First-principles data

WC gives an orthorhombic MgZn2S3(010) slab in Imm2, No. 44 (11.6 Å film) an E_vac − E_VBM of 6.42 eV. r2SCAN+SOC predicts that a neutral Sn-on-Pt antisite (site 2 of 3) in Ba2Pt4Ga3Sn in P-4m2 (30-atom cell) has a DOS near EF (about ±0.4 eV) of 0.464 states/eV per atom. PET-OMat-S (machine-learned potential) predicts that orthorhombic Pd11PtAl4 in Amm2, No. 38 has a Voigt–Reuss–Hill shear modulus of 56.66 GPa, a Hill Young's modulus EH of 152.2 GPa, a frequency of the highest optical mode at Γ in the computed cell of 294.2 cm^-1, a mixing enthalpy with respect to P4/mbm Pt3Al and P4/mbm Pd3Al of -4.192 meV atom⁻¹, an isotropic Poisson ratio (VRH) of 0.343 and a polycrystalline longitudinal sound velocity of 4.810 km s⁻¹. r²SCAN gives Ge substituting for Al (site 1 of 3) in TiAl5 in C2/m (1 in 30) a DOS near EF (about ±0.4 eV) of 0.576 states/eV per atom. LDA predicts that monoclinic Sc5AsTe5 in C2/m, No. 12 has a DOS near EF (about ±0.4 eV) of 0.415 states/eV per atom. v2-sregTM gives tetragonal ScPt2Zn in P4/mmm, No. 123 a DOS near EF (about ±0.4 eV) of 0.271 states/eV per atom. r²SCAN gives a neutral Mg-on-In antisite defect in trigonal Mg3La3AuIn2 in P31m, No. 157 (27-atom cell) an average outward displacement of the defect's nearest neighbors of 0.043 Å and a maximum change in position of a host atom of 0.047 Å. GGA-PBEsol gives a Zn atom occupying a Pd lattice site (site 1 of 4) in tetragonal TaPd9Sb2 in P4/mmm, No. 123 (11.1% Zn) a DOS near EF (about ±0.4 eV) of 0.840 states/eV per atom. HSE12s gives an In atom occupying a Sn lattice site in cubic Rh6SnSb in Fm-3m, No. 225 (1 in 4) a DOS near EF (about ±0.4 eV) of 0.523 states/eV per atom. HSE06 gives a neutral vacant As site in tetragonal SrPd2SnAs in P4/nmm, No. 129 (30-atom cell, from the pure elements) (remark: doubtful: it includes the strain energy of another functional's geometry) a defect formation enthalpy ΔHf of 0.96 eV. vdW-DF2 gives a Bi atom occupying a Te lattice site (site 4 of 4) in trigonal Cd3Zn5S4Te4 in P3m1, No. 156 (1 in 12) (remark: doubtful: the moment doesn't fit the electron count, so bands are partly filled on this k-mesh) a M_tot per cell of 0.738 μB and a maximum atom-resolved spin moment of 0.154 μB. GGA-PBEsol gives a Hf atom occupying a Mo lattice site in β-MoB2 in R-3m, No. 166 (1 in 8) a substitutional energy of -0.69 eV.